DFT results

Q: What does PBEsol ΔSCF on r2SCAN+rVV10 geometries give for an F atom (in F5W; bonded to W; F-W 1.89 Å) of the adsorbed product of the step WF6 → WF5* + F* on clean InAs(110) slab (coverage 0.64 × 10¹⁴ cm⁻²) (remark: not checked against measurements; the product may have lower forms; less sure, as electrons probably drifted into a level that the hole pulls down)?
A: The F 1s binding energy shift relative to F bonded to W in gas-phase WF$_6$ is -4.28 eV.

Task: estimate the PBEsol ΔSCF on r2SCAN+rVV10 geometries result for an F atom (in F5Mo; bonded to Mo, and to Sn of the surface) of reacted MoF6 (split into F5Mo (on O and Sn) and F (on Sn)) on bare SnO$_2$ rutile (110) surface (coverage 0.78 × 10¹⁴ cm⁻²) (remark: not checked against measurements; other products may be lower; less sure, as electrons probably drifted into a level that the hole pulls down).
Answer: F 1s binding energy shift relative to F bonded to Mo in gas-phase MoF$_6$ -1.33 eV

Q: What does PBEsol ΔSCF on r2SCAN geometries give for a F–Y defect pair (F$_\text{i}$–Y$_\text{Ca}$) in CaF$_2$ (calcium fluoride) [Fm$\bar{3}$m] (charge 0, atom: F with 3 Ca at 2.26 to 2.41 Å, 1 Y at 2.28 Å and 1 F at 2.41 Å, 2.3 Å from the defect) (remark: such values missed their lab check, which had only other elements)?
A: The binding-energy shift of the F 1s photoemission peak from its position in the defect-free material is 0.35 eV.

Task: estimate the r2SCAN ΔSCF on r2SCAN+rVV10 geometries result for an F atom (in C5H2F5O2; bonded to C; one of 4 alike) of reacted hexafluoroacetylacetone (enol) (split into C5H2F5O2 (on Al and N) and F (on Al)) on bare AlN(10-10) (coverage 1.08 per nm²) (remark: not checked against measurements; other products may be lower).
Answer: F 1s chemical shift relative to F bonded to C in gas-phase Hhfac, mean over 6 alike atoms -1.07 eV, initial-state part of the F 1s shift (relative to F bonded to C in gaseous Hhfac, a mean over 6 such atoms) 0.12 eV and final-state (screening) part of the F 1s shift (relative to F bonded to C in gaseous Hhfac, a mean over 6 such atoms) -1.19 eV

Task: estimate the PBEsol ΔSCF on r2SCAN+rVV10 geometries result for an F atom (in F5Mo; bonded to Mo; accepting an H bond from O; one of 4 alike) of reacted MoF6 (split into F5MoO (with O from the slab, on In) and F (on In)) on OH-terminated bixbyite In$_2$O$_3$(111) with a bridging OH density of 3.4 nm⁻² (coverage 0.56 × 10¹⁴ cm⁻²) (remark: not checked against measurements; other products may be lower; less sure, as electrons probably drifted into a level that the hole pulls down).
Answer: F 1s binding energy shift relative to F bonded to Mo in gas-phase MoF$_6$ -3.19 eV

Q: What does r2SCAN ΔSCF on r2SCAN+rVV10 geometries give for an F atom (in ClF2; bonded to Cl, and to Zn of the surface) of reacted ClF3 (split into ClF2 (on O and Zn) and F (on Zn)) on bare (10$\bar{1}$0) facet of hexagonal wurtzite ZnO (coverage 0.75 × 10¹⁴ cm⁻²) (remark: not checked against measurements; other products may be lower; less sure, as electrons probably drifted into a level that the hole pulls down)?
A: The F 1s CLS relative to gas-phase ClF$_3$ (F bonded to Cl, averaged over 3 atoms) is -3.33 eV and the screening-induced part of the F 1s core-level shift relative to the average of 3 F atoms bonded to Cl in free ClF$_3$ molecules is -2.14 eV.

Q: What does r2SCAN ΔSCF on r2SCAN+rVV10 geometries give for an F atom (bonded to Nb; F-Nb 1.84 Å) of intact adsorbed NbF5 on bare Cu(111) slab (coverage 1.14 × 10¹⁴ cm⁻²) (remark: not checked against measurements; a charge-transfer final state, so the main line may lie higher)?
A: The ΔE$_B$(F 1s) + Φ(adsorbate-free surface), relative to the average over 5 F bonded to Nb in gaseous NbF$_5$ is -2.64 eV and the final-state (screening) part of the F 1s shift (relative to F bonded to Nb in gaseous NbF5, a mean over 5 such atoms, after adding the adsorbate-free surface's work function) is -2.73 eV.

Task: estimate the RPBE ΔSCF on r2SCAN+rVV10 geometries result for an F atom (bonded to C; F-C 1.35 Å; one of 2 alike) of intact adsorbed hexafluorobutadiene on clean (001) face of TiSi$_2$ in the C54 structure (coverage 0.64 × 10¹⁴ cm⁻²) (remark: not checked against measurements; the thin slab distorts; the surface is metastable, as it has a lower form; at best metastable, as a reacted form is lower).
Answer: ΔE$_B$(F 1s) + Φ(adsorbate-free surface), relative to the average over 2 F bonded to C in gaseous C$_4$F$_6$ -3.28 eV

Task: estimate the r2SCAN ΔSCF result for a Mg–F defect pair (Mg$_\text{Sc}$–F$_\text{O}$) in cubic scandia (charge 0, on the Sc site with 6 O at 2.12 Å, atom: F with 3 Sc at 2.17 to 2.28 Å, 1 Mg at 2.20 Å and 5 O at 2.68 to 2.76 Å, part of the defect) (remark: such values missed their lab check, which had only other elements).
Answer: F 1s core-level shift with respect to F_O in the +1 charge state -0.45 eV, initial-state contribution to the F 1s core-level shift relative to substitutional F on the O site in charge state +1 -0.51 eV and final-state relaxation contribution to the F 1s BE shift (reference: F on the O sublattice at charge +1) 0.06 eV

Q: What does r2SCAN ΔSCF on r2SCAN+rVV10 geometries give for an F atom (bonded to Al of the surface) of reacted SF4 (split into F3S (on O) and F (on Al)) on bare (0001) surface of α-Al$_2$O$_3$ (coverage 0.73 × 10¹⁴ cm⁻²) (remark: not checked against measurements; other products may be lower)?
A: The F 1s CLS relative to gas-phase SF$_4$ (F bonded to S, averaged over 4 atoms) is -4.45 eV, the initial-state contribution to the F 1s XPS shift relative to F bonded to S in the isolated SF$_4$ molecule, averaged over 4 such atoms is -3.51 eV and the screening-induced part of the F 1s core-level shift relative to the average of 4 F atoms bonded to S in free SF$_4$ molecules is -0.94 eV.

Q: What does HSE06 ΔSCF on r2SCAN+rVV10 geometries give for an F atom (in C5HF6O2; bonded to C, and to Y of the surface) of reacted hexafluoroacetylacetone (enol) (split into C5HF6O2 (on Y) and H (on O)) on adsorbate-free Y$_2$O$_3$(111) in the bixbyite structure (coverage 0.52 × 10¹⁴ cm⁻²) (remark: not checked against measurements; other products may be lower)?
A: The F 1s chemical shift relative to F bonded to C in gas-phase Hhfac, mean over 3 alike atoms is -0.75 eV.

Task: estimate the r2SCAN ΔSCF on r2SCAN+rVV10 geometries result for an F atom (bonded to Ge of the surface) of reacted NF3 (split into F2N (on Ge) and F (on Ge)) on Ge(100)(2×1) with 0.5 ML OH and 0.5 ML H paired on each dimer, with OH confined to one side of the row (coverage 0.78 × 10¹⁴ cm⁻²) (remark: not checked against measurements; other products may be lower).
Answer: F 1s binding energy shift relative to F bonded to N in gas-phase NF$_3$ -5.76 eV, initial-state component of the F 1s binding energy shift with respect to F bound to N in gaseous NF$_3$ -3.26 eV and screening contribution to the F 1s binding energy shift with respect to F bound to N in gaseous NF$_3$ -2.50 eV

Q: What does r2SCAN ΔSCF on r2SCAN+rVV10 geometries give for an F atom (bonded to Cl, and to Hf of the surface; F-Cl 1.93 Å, F-surface Hf 2.20 Å) of intact adsorbed ClF3 on pristine ($\bar{1}$11) facet of m-HfO$_2$ (coverage 0.76 × 10¹⁴ cm⁻²) (remark: not checked against measurements; at best metastable, as a reacted form is lower; less sure, as electrons probably drifted into a level that the hole pulls down)?
A: The F 1s CLS (ref. F bonded to Cl in ClF$_3$ gas, heavy-neighbour distance 1.71 Å) is -2.41 eV and the final-state (screening) part of the F 1s shift (relative to F bonded to Cl in gaseous ClF3, 1.71 Å from its heavy neighbour) is -2.24 eV.

Task: estimate the r2SCAN ΔSCF on r2SCAN+rVV10 geometries result for an F atom (bonded to Si of the surface; one of 2 alike) of reacted ClF3 (split into ClFO (with O from the slab, with no bond to the surface) and 2 × F (on Si)) on dehydrated amorphous SiO$_2$ surface exposing strained silicon atoms and bearing 1.4 free OH groups per square nanometer (coverage 0.69 × 10¹⁴ cm⁻²) (remark: not checked against measurements; one small patch, and a learned potential made the glass; the surface is metastable, as it has a lower form; other products may be lower).
Answer: F 1s CLS relative to gas-phase ClF$_3$ (F bonded to Cl, averaged over 3 atoms) -0.69 eV, initial-state contribution to the F 1s XPS shift relative to F bonded to Cl in the isolated ClF$_3$ molecule, averaged over 3 such atoms -1.09 eV and screening-induced part of the F 1s core-level shift relative to the average of 3 F atoms bonded to Cl in free ClF$_3$ molecules 0.40 eV

Q: What does r2SCAN ΔSCF on r2SCAN+rVV10 geometries give for an F atom (bonded to N; one of 3 alike) of intact adsorbed NF3 on bare anatase TiO2(101) (coverage 0.86 per nm²) (remark: not checked against measurements; at best metastable, as a reacted form is lower; less sure, as electrons probably drifted into a level that the hole pulls down)?
A: The F 1s binding energy shift relative to F bonded to N in gas-phase NF$_3$ is -0.84 eV and the screening contribution to the F 1s binding energy shift with respect to F bound to N in gaseous NF$_3$ is -1.56 eV.

Task: estimate the HSE06 ΔSCF on r2SCAN+rVV10 geometries result for an F atom (in F5W; bonded to W; accepting an H bond from O; one of 4 alike) of the adsorbed product of the step O-H* + WF6 → O-WF5* + HF on OH-covered 4H-SiC (0001) face (one OH per topmost silicon atom) (coverage 1.02 × 10¹⁴ cm⁻²) (remark: not checked against measurements; an idealized termination; the product may have lower forms; less sure, as electrons probably drifted into a level that the hole pulls down).
Answer: F 1s binding energy shift relative to F bonded to W in gas-phase WF$_6$ -2.53 eV